Simulation summary

Within r²SCAN+rVV10 on rescaled r²SCAN geometries, Br in an interstitial position in RuSi (ruthenium silicide) in Pm$\bar{3}$m, #221 (in equilibrium with HBr and H$_{2}$ at 1 bar each, compound phases excluded) (remark: not checked against measurements; the small cell strains the interstitial, raising its energy) is found to have a log₁₀ c$_{eq}$ (dissolved Br atoms per host atom, T = 100 °C) of -159.2, a log₁₀ c$_{eq}$ (dissolved Br atoms per host atom, T = 400 °C) of -90.4 and a log₁₀ c$_{eq}$ (dissolved Br atoms per host atom, T = 800 °C) of -58.2. The Br–vacancy complex in Al in Fm$\bar{3}$m, #225 (exposed to HBr and H$_{2}$ at 1 bar each, equilibrium vacancy population, compound formation suppressed) was studied in PBEsol on rescaled r²SCAN geometries (remark: not checked against measurements), where its log₁₀ c$_{eq}$ (dissolved Br atoms per host atom, T = 100 °C) equals -31.4, its log₁₀ c$_{eq}$ (dissolved Br atoms per host atom, T = 400 °C) equals -19.3 and its log₁₀ c$_{eq}$ (dissolved Br atoms per host atom, T = 800 °C) equals -13.6. Br in an interstitial position in Co in Fm$\bar{3}$m, #225 (ferromagnetic, p(Br$_{2}$) = 1 bar, assuming no compound formation) was studied in r²SCAN on rescaled RPBE geometries (remark: not checked against measurements; the small cell strains the interstitial, raising its energy; this functional tends to overestimate metals' moments), where its log₁₀ c$_{eq}$ (dissolved Br atoms per host atom, T = 100 °C) equals -100.1, its log₁₀ c$_{eq}$ (dissolved Br atoms per host atom, T = 400 °C) equals -57.3 and its log₁₀ c$_{eq}$ (dissolved Br atoms per host atom, T = 800 °C) equals -37.4. Br in an interstitial position in Pt in Fm$\bar{3}$m, #225 (Br$_{2}$ partial pressure of 1 bar, provided no compound precipitates) was studied in r²SCAN+rVV10 on rescaled r²SCAN geometries (remark: not checked against measurements; run without spin, though r2SCAN would give the crystal moments; the small cell strains the interstitial, raising its energy), where its log₁₀ c$_{eq}$ (dissolved Br atoms per host atom, T = 100 °C) equals -96.9, its log₁₀ c$_{eq}$ (dissolved Br atoms per host atom, T = 400 °C) equals -56.0 and its log₁₀ c$_{eq}$ (dissolved Br atoms per host atom, T = 800 °C) equals -36.9.